Simulation summary

Cs2U2Te5 [Cmce, #64]; r2SCAN+rVV10; sizes of spin moments (with spin-orbit coupling, U): 2.15 μB; sizes of spin moments (with spin-orbit coupling, Te): 0.13 μB; net spin moment (with spin-orbit coupling): 3.90 μB per formula unit
Ag5HgSbO6 [P-31c]; r²SCAN; calculated band gap with spin-orbit coupling: 0.00 eV